DFT-r2SCAN run on amorphous In-Ga oxide (In:Ga = 1:5), Ga atom (bonded to 4 O; 3.48 Å from the defect) at interstitial H (charge -1; as H on metal; nearest metals Ga at 1.5 Å, In at 2.5 Å, Ga at 2.8 Å, Ga at 2.9 Å and Ga at 3.2 Å) (remark: not checked against measurements; a learned potential made the glass; usually not the lowest form at this charge; without the cell's charged background, about 0.2 eV higher per unit of positive charge; with the core hole its sign may differ) finished: Ga 1s BE shift (initial state only) vs. mean Ga BE of the defect-free film = 0.39 eV, initial-state gallium 1s core-electron binding energy minus that of the same atom without the defect = 0.02 eV
DFT-r2SCAN run on amorphous In-Ga-Zn-O (In:Ga:Zn = 2:3:1), Ga atom (neighbours O at 1.85, 1.86 and 1.87 Å; H at 1.62 Å; nearest metal Ga at 3.05 Å; 1.62 Å from the defect) at an O vacancy holding one H (charge +1; as H on metal; the missing O was bonded to 2 In and 2 Ga; nearest metals Ga at 1.9 Å, Ga at 2.2 Å, In at 2.4 Å, In at 2.4 Å and Zn at 3.5 Å) (remark: not checked against measurements; a learned potential made the glass; without the cell's charged background, about 0.2 eV higher per unit of positive charge; with the core hole its sign may differ) finished: Ga 1s BE shift (initial state only) vs. mean Ga BE of the defect-free film = 0.83 eV, initial-state gallium 1s core-electron binding energy minus that of the same atom without the defect = 0.29 eV
DFT-r2SCAN run on amorphous oxide of Ga and Zn in the atomic ratio 1:1, Ga atom (bonded to 4 O; 3.82 Å from the defect) at an O vacancy holding one H (charge +1; as H on metal; the missing O was bonded to 3 Ga; nearest metals Ga at 1.9 Å, Ga at 2.4 Å, Ga at 2.8 Å, Zn at 2.9 Å and Zn at 3.4 Å) (remark: not checked against measurements; a learned potential made the glass; without the cell's charged background, about 0.2 eV higher per unit of positive charge; with the core hole its sign may differ) finished: Ga 1s BE shift (initial state only) vs. mean Ga BE of the defect-free film = 0.27 eV, initial-state gallium 1s core-electron binding energy minus that of the same atom without the defect = 0.11 eV
DFT-r2SCAN run on amorphous oxide of In and Ga in the atomic ratio 1:2, Ga atom (bonded to 5 O; 3.68 Å from the defect) at an O vacancy (charge +2; the missing O was bonded to 3 Ga; nearest metals Ga at 2.1 Å, Ga at 2.4 Å, Ga at 2.5 Å, In at 3.2 Å and Ga at 3.3 Å) (remark: not checked against measurements; a learned potential made the glass; without the cell's charged background, about 0.2 eV higher per unit of positive charge; with the core hole its sign may differ) finished: Ga 1s BE shift (initial state only) vs. mean Ga BE of the defect-free film = 0.26 eV, initial-state gallium 1s core-electron binding energy minus that of the same atom without the defect = -0.01 eV
DFT-r2SCAN run on amorphous oxide of Ga and Zn in the atomic ratio 2:1, Ga atom (bonded to 4 O; 3.33 Å from the defect) at interstitial H (charge +1; as a hydroxyl; nearest metals Ga at 2.3 Å, Ga at 2.4 Å, Ga at 2.6 Å, Ga at 3.3 Å and Ga at 3.3 Å) (remark: not checked against measurements; a learned potential made the glass; without the cell's charged background, about 0.2 eV higher per unit of positive charge; with the core hole its sign may differ) finished: Ga 1s BE shift (initial state only) vs. mean Ga BE of the defect-free film = 0.29 eV, initial-state gallium 1s core-electron binding energy minus that of the same atom without the defect = 0.01 eV
DFT-r2SCAN run on amorphous Ga-Zn oxide (Ga:Zn = 5:1), Ga atom (bonded to 4 O; 3.73 Å from the defect) at an O vacancy (charge 0; the missing O was bonded to 3 Ga; nearest metals Ga at 1.6 Å, Ga at 1.6 Å, Ga at 2.9 Å, Zn at 3.7 Å and Ga at 3.7 Å) (remark: not checked against measurements; a learned potential made the glass; with the core hole its sign may differ) finished: Ga 1s BE shift (initial state only) vs. mean Ga BE of the defect-free film = -0.31 eV, initial-state gallium 1s core-electron binding energy minus that of the same atom without the defect = -0.34 eV
DFT-r2SCAN run on amorphous In-Ga-Zn-O (In:Ga:Zn = 1:4:1), Ga atom (bonded to 4 O; to 5 O without the defect; 2.27 Å from the defect) at an O vacancy (charge 0; the missing O was bonded to 3 Ga; nearest metals Ga at 2.2 Å, Ga at 2.3 Å, Ga at 2.3 Å, Zn at 2.8 Å and Ga at 3.1 Å) (remark: not checked against measurements; a learned potential made the glass; includes a lasting rearrangement of the glass; with the core hole its sign may differ) finished: Ga 1s BE shift (initial state only) vs. mean Ga BE of the defect-free film = 0.00 eV, initial-state gallium 1s core-electron binding energy minus that of the same atom without the defect = 0.04 eV
DFT-r2SCAN run on amorphous In-Ga-Zn-O (In:Ga:Zn = 1:3:2), Ga atom (bonded to 4 O; 3.58 Å from the defect) at interstitial H (charge -1; as a hydroxyl; nearest metals Zn at 2.7 Å, Ga at 2.7 Å, Ga at 2.9 Å, In at 2.9 Å and Ga at 3.2 Å) (remark: not checked against measurements; a learned potential made the glass; metals trap two of the electrons, and in HSE06 such forms are almost never as stable as charge +1; without the cell's charged background, about 0.2 eV higher per unit of positive charge; with the core hole its sign may differ) finished: Ga 1s BE shift (initial state only) vs. mean Ga BE of the defect-free film = 0.30 eV, initial-state gallium 1s core-electron binding energy minus that of the same atom without the defect = -0.12 eV